- Al₄PAs₂Sb (space group #121): LDA CBM effective mass 0.21 m_e
- Au3VTe4 (space group P-43m): r²SCAN (remark: doubtful) CBM effective mass 1.43 m_e
- MgZn₂SSe₂ (space group #36): vdW-DF2 CBM effective mass 0.14 m_e
- Ba2GaTaO6 (space group Fm-3m): AK13 (remark: doubtful) CBM effective mass 1.51 m_e